DFT results

PET-OMAD-S (machine-learned potential) predicts that Y3In3AlGaN8 [Cm] (ε = +2.4% along [001], all other strain components zero) has a strain-induced change in total energy of 4.043 meV atom⁻¹ and an axial stress under uniaxial loading (tensile positive) of 3.375 GPa.

SevenNet-0 (machine-learned potential) predicts that In4Ga2PAs5 [C2] has a mean atomic volume of 27.0 Å3/atom.

PBEsol predicts that Al2NP [R3m] (+1.5% biaxial strain parallel to (0001)) has a mean atomic volume of 15.3 Å3/atom.

PBE predicts that nickel monosilicide (NiSi) [Pmmn] (under 12 GPa pressure) has a maximum first-shell bond length around nickel of 2.617 Å and a ΔV/V0 of -6.094 %.